{"compound": "orthorhombic Pmc2₁ MgZnO2 with W at 1.3×10²¹ cm⁻³ on 6.25% of Zn sites", "system": "ordered alloy, periodic array of neutral dopants, at the undoped r2SCAN lattice, site symmetry 1, no spin-orbit coupling", "method": "LAK on r2SCAN geometries", "remark": "not checked against measurements; another form is close in energy, and other methods may prefer it", "calculated average energy of the second-lowest in-gap majority-spin W d state, referenced to the valence band maximum [eV]": 2.38, "calculated bottom of the second-lowest majority-spin W d level in the gap (above the valence band edge) [eV]": 2.37, "calculated top of the second-lowest majority-spin W d level in the gap (above the valence band edge) [eV]": 2.40, "filling of the second-lowest in-gap W d level (majority spin) [%]": 100, "share on W of the second-lowest majority-spin W d level in the gap [%]": 66}